Computed values

Compound	Space group	System	Method	Remark	Result
Rb6BiAsS8	P-43m	-	MACE-MPA-0+D3(BJ) (machine-learned potential)	-	V/N 32 Å3/atom
NaSrBO3	P21/c	neutral Sr vacancy, 48-atom cell	mTASK	-	cell spin magnetic moment 2 μ_B; maximum local spin moment 0.201 μ_B
defect chalcopyrite MnGa₂S₄	-	Pb at the Ga position (site 1 of 2), site fraction 1/10	DFT-PBEsol	-	cell spin magnetic moment 24 μ_B; maximum local spin moment 4.163 μ_B
Ca₂AuGe₂	C2/m	-	hybrid DFT (HSE06)	-	density of states N(E) averaged over approximately EF ± 0.4 eV 0.243 states/eV per atom
(111) Pt₃O₄ surface	Pm3̄n	4.8 Å thick layer	DFT (LDA)	-	WF 5.8 eV
Mg6Pt2Ag	P-3m1	(10-10) surface, 15.9 Å film	WC	doubtful: it includes the strain energy of another functional's geometry	surface energy per unit area 1.2 J/m2
Y₃NiAl₃Ge₂	P31m	Si at the Ge position, site fraction 1/6	AM05	doubtful: it includes the strain energy of another functional's geometry	energy of substitution 0.1 eV
Au₈Cu	I4/mmm	neutral interstitial O, copper-rich, 27 atoms/cell	hybrid DFT (HSE06)	doubtful: it includes the strain energy of another functional's geometry	formation energy E_f 1.8 eV
(001) ScNbB₃ surface	Cmcm	6.2 Å thick layer	hybrid DFT (HSE06)	-	density of states N(E) averaged over approximately EF ± 0.2 eV 0.371 states/eV per atom
Ti₄TaRu₃Cu₂	Cm	neutral Cu-on-Ru antisite (site 1 of 3), 30-site supercell	DFT (r2SCAN)	-	average outward movement of the atoms coordinating the defect site -0.005 angstrom; largest displacement of a host atom 0.026 angstrom
Fe₂AlB₂	Cmmm	Zn at the Al position, 20% Zn doping	DFT-PBEsol	-	density of states N(E) averaged over approximately EF ± 0.4 eV 0.496 states/eV per atom; spin polarization ratio near the Fermi energy -4.30 %; cell spin magnetic moment 12.08 μ_B; maximum local spin moment 1.231 μ_B
Zr₃S₂Te₂Se₂	P1	-	DFT (LDA)	doubtful: it includes the strain energy of another functional's geometry	ΔEf -1.3 eV/atom